{"compound": "RuAl(110) with 6.0 Cl per nm² on its terrace", "system": "etch step *RuCl + *Cl → RuCl2(g) (the Ru is an adatom, and takes Cl from the terrace), 1.00 nm² surface cell", "method": "transition-state theory on r2SCAN+rVV10", "remark": "not checked against measurements; r2SCAN+rVV10's magnetism here may be an artefact; the products lie above the transition state", "log10 of the rate constant of the barrier-crossing step at 25 °C, with k in s⁻¹": 1.0, "log10 of the rate constant of the barrier-crossing step at 250 °C, with k in s⁻¹": 6.0, "log10 of the rate constant of the barrier-crossing step at 600 °C, with k in s⁻¹": 8.7}
{"compound": "β-Si3N4(0001) terminated with 6.0 NH2 and 6.0 NH groups per nm²", "system": "reaction N-H* + Mn(iPr-amd)2 → N-Mn(iPr-amd)* + HiPr-amd (first ligand exchange; iPr-amd = N,N'-diisopropylacetamidinato), 1.50 nm² surface cell", "method": "transition-state theory on ωB97M-V//r2SCAN+rVV10", "remark": "r2SCAN+rVV10 missed its lab check on barriers; a higher saddle may lie on the way; the products lie above the transition state", "lg(k/s⁻¹), adsorbed state → TS, at 100 °C": 7.1, "lg(k/s⁻¹), adsorbed state → TS, at 200 °C": 8.3, "lg(k/s⁻¹), adsorbed state → TS, at 300 °C": 9.1, "lg(k/s⁻¹), adsorbed state → TS, at 400 °C": 9.6}
{"compound": "(101) surface of α-cristobalite SiO2 with 4.9 Q³ silanols per nm²", "system": "reaction O-SiMeCl2* + NH3 → O-SiMeCl(NH2)* + HCl (co-reactant's ligand exchange; following O-H* + SiMeCl3 → O-SiMeCl2* + HCl; the grafted Si is bonded to one O of the surface), 1.63 nm² supercell", "method": "transition-state theory on HSE06-D3(BJ)//r2SCAN+rVV10 with a CCSD(T) cluster correction", "remark": "r2SCAN+rVV10 missed its lab check on barriers; the products lie above the transition state", "log10(kf/s⁻¹) at 300 °C starting from the adsorbed pre-reaction complex": 3.4, "log10(kf/s⁻¹) at 400 °C starting from the adsorbed pre-reaction complex": 4.5}
{"compound": "F-terminated Si(111) with one F per top-layer Si atom", "system": "etch step (*Si)SiF3 + Br(g) → *Si• + SiBrF3(g) (Br• breaking the last Si-Si back bond; once the site has reacted with 2 F2), 1.15 nm² surface cell", "method": "transition-state theory on HSE06-D3(BJ)//r2SCAN+rVV10 with a CCSD(T) cluster correction", "remark": "this method missed its lab check on barriers; an adsorbed atom starts beneath the surface; its electronic state is in doubt; semilocal DFT tends to lower or remove radicals' barriers", "log10 of the rate coefficient in s⁻¹ for crossing the activation barrier from the adsorbed state, 25 °C": 2.5}
{"compound": "α-Al2O3(0001) bearing 15.3 bridging OH per nm² (hydroxylated)", "system": "reaction O-ZrCl3* + H2O → O-ZrCl2(OH)* + HCl (co-reactant's ligand exchange; following O-H* + ZrCl4 → O-ZrCl3* + HCl; the grafted Zr is bonded to one O and two OH of the surface), 1.37 nm² supercell", "method": "transition-state theory on RPBE//r2SCAN+rVV10", "remark": "r2SCAN+rVV10 missed its lab check on barriers; this method's largest rise lies between other states", "log10(kf/s⁻¹) at 300 °C starting from the adsorbed pre-reaction complex": 8.9, "log10(kf/s⁻¹) at 400 °C starting from the adsorbed pre-reaction complex": 9.6}
{"compound": "fluorinated w-ZnO(10-10) (11.9 F/nm²)", "system": "ligand transfer F* + BI3 → I* + BFI2, which hands I to a top Zn atom (originally bonded to 4 F and 1 O), 1.34 nm² surface cell", "method": "transition-state theory on ωB97M-V//r2SCAN+rVV10", "remark": "r2SCAN+rVV10 missed its lab check on barriers; a higher saddle may lie on the way; the products lie above the transition state; the surface is metastable, as it has a lower form", "log10 of the rate coefficient in s⁻¹ for crossing the activation barrier from the adsorbed state, 150 °C": 11.4, "log10 of the rate coefficient in s⁻¹ for crossing the activation barrier from the adsorbed state, 250 °C": 11.7, "log10 of the rate coefficient in s⁻¹ for crossing the activation barrier from the adsorbed state, 350 °C": 11.9}
{"compound": "amorphous Ta2O5 surface with 4.7 OH groups per square nanometer", "system": "reaction O-AlMe2* + H2O → O-AlMe(OH)* + CH4 (co-reactant's ligand exchange; following O-H* + AlMe3 → O-AlMe2* + CH4; the grafted Al is bonded to one O and one OH of the surface), 1.27 nm² supercell", "method": "transition-state theory on rev-vdW-DF2//r2SCAN+rVV10", "remark": "r2SCAN+rVV10 missed its lab check on barriers; a lower path may exist; one patch of a glass that a learned potential made", "log10(kf/s⁻¹) at 300 °C starting from the adsorbed pre-reaction complex": 4.3, "log10(kf/s⁻¹) at 400 °C starting from the adsorbed pre-reaction complex": 5.4}
{"compound": "otherwise uncovered (110) surface of InP", "system": "reaction Cl* + H* → HCl(g) (recombinative desorption) at two bonded surface atoms (In-Cl and P-H), 1.47 nm² surface cell", "method": "transition-state theory on RPBE//r2SCAN+rVV10", "remark": "r2SCAN+rVV10 missed its lab check on barriers", "log10 of k in 1/s for the activated step at a temperature of 400 °C": 4.2, "log10 of k in 1/s for the activated step at a temperature of 550 °C": 5.8, "log10 of k in 1/s for the activated step at a temperature of 700 °C": 6.9}